InSe (space group I4/mmm) by DFT (r2SCAN) → density of states at the Fermi level 0.040 per eV per atom
Y2Ni4AuAs3 (space group P-4m2) by DFT (r2SCAN) → density of states at the Fermi level 0.55 per eV per atom
Sc2ZrCo (space group Imm2) by DFT (r2SCAN) → density of states at the Fermi level 0.75 per eV per atom
Mg2AuZn (space group Cmcm) by DFT (r2SCAN) → density of states at the Fermi level 0.24 per eV per atom
Pt6Zn8Al (space group R-3) by DFT (r2SCAN) → density of states at the Fermi level 0.36 per eV per atom
NbV4N2 (space group C2/m) by DFT (r2SCAN) → density of states at the Fermi level 0.69 per eV per atom
Ba2Pt3 (space group Cmce) by DFT (r2SCAN) → density of states at the Fermi level 0.26 per eV per atom
CuAuSe2 (space group C2/m) by r2SCAN+rVV10 → density of states at the Fermi level 0.21 per eV per atom
LaCoSi (space group P4/nmm) by r2SCAN+rVV10 → density of states at the Fermi level 0.29 per eV per atom
Ba2Mg3GaSn4 (space group P-4m2) by DFT (r2SCAN) → density of states at the Fermi level 0.25 per eV per atom
LaCrGe3 (space group P63/mmc) by DFT (r2SCAN) → density of states at the Fermi level 0.27 per eV per atom
Y2Rh2Al (space group C2/c) by DFT (r2SCAN) → density of states at the Fermi level 0.50 per eV per atom
Ti4SnC2As (space group P-6m2) by DFT (r2SCAN) → density of states at the Fermi level 0.29 per eV per atom
ScTi5Ga3 (space group P63/mcm) by DFT (r2SCAN) → density of states at the Fermi level 0.76 per eV per atom
Ac3NiGa2O9 (space group P-3m1) by r2SCAN+U → density of states at the Fermi level 0.078 per eV per atom
YPt5Al (space group P4/mmm) by DFT (r2SCAN) → density of states at the Fermi level 0.53 per eV per atom